free film of anatase (I41/amd) TiO2, with water at a chemical potential of -1.0 eV from a free molecule's energy at 0 K, from bulk and surface energies alone | r2SCAN+rVV10 (remark: this method missed its lab check; probably wrong, as the bulk phases come out in the wrong order) | thickness above which it is more stable than the rutile (P42/mnm) phase (at that phase's density) 7.6 nm